Simulation summary

We ran PBEsol on KSrZrNbO6 [P4/nmm] (+1.5% biaxial strain parallel to (001)) and found that its strain-induced change in total energy is 7.136 meV atom⁻¹ and its mean in-plane stress (negative in compression) is 5.710 GPa. When Ta3W2C5 [R-3m] ([1-100]–[11-20] shear strain: +5.4%) is calculated with PET-OMat-S (machine-learned potential), the strain-induced change in total energy is 16.66 meV atom⁻¹ and the stress in shear is 8.951 GPa. When WTiO4 [I-4m2] ([100]–[001] shear strain: +2.4%) is calculated with PET-OMAD-S (machine-learned potential), the strain-induced change in total energy is 0.608 meV atom⁻¹ and the stress in shear is 0.978 GPa. When InGa3O6 [R3] (ε_[0001] = -1.2%, uniaxial) is calculated with PBE, the strain-induced change in total energy is 1.118 meV atom⁻¹ and the longitudinal stress in uniaxial tension (+) or compression (−) is -2.735 GPa. We ran PET-OMat-S (machine-learned potential) on ThRu2Ge2 [I4/mmm] (+1.6% uniaxial strain along [110]) and found that its strain-induced change in total energy is 3.426 meV atom⁻¹ and its longitudinal stress in uniaxial tension (+) or compression (−) is 3.636 GPa. When AgAuTe [Cmcm] (-4.5% [001] uniaxial strain, lateral dimensions fixed) is calculated with PBE, the strain-induced change in total energy is 5.562 meV atom⁻¹ and the longitudinal stress in uniaxial tension (+) or compression (−) is -1.675 GPa. We ran SevenNet-l3i5+D3(BJ) (machine-learned potential) on PF5 [P6_3/mmc] ([1-100]–[0001] shear strain: +4.5%) and found that its strain-induced change in total energy is 0.226 meV atom⁻¹ and its stress in shear is 0.114 GPa. We ran EAM (force field) on CoFe [Cmmm] (-2% biaxial strain parallel to (001)) and found that its strain-induced change in total energy is 10.99 meV atom⁻¹ and its mean in-plane stress (negative in compression) is -8.146 GPa. We ran LDA on brookite (TiO2) (+2.4% biaxial strain parallel to (001)) and found that its strain-induced change in total energy is 11.85 meV atom⁻¹ and its mean in-plane stress (negative in compression) is 7.485 GPa. We ran PBE on Sc2InHf2N5 [R-3m] (ε_[11-20] = +1%, uniaxial) and found that its strain-induced change in total energy is 1.199 meV atom⁻¹ and its longitudinal stress in uniaxial tension (+) or compression (−) is 3.046 GPa. We ran PET-MAD-S 1.6 (machine-learned potential) on GeO2 [C2221] (+2% biaxial strain in the (001) plane) and found that its strain-induced change in total energy is 2.668 meV atom⁻¹ and its mean in-plane stress (negative in compression) is 1.333 GPa. When Ruddlesden–Popper Li2SrNb2O7 [Cmcm] (ε_[010] = -1%, uniaxial) is calculated with PBEsol, the strain-induced change in total energy is 0.874 meV atom⁻¹ and the longitudinal stress in uniaxial tension (+) or compression (−) is -2.253 GPa.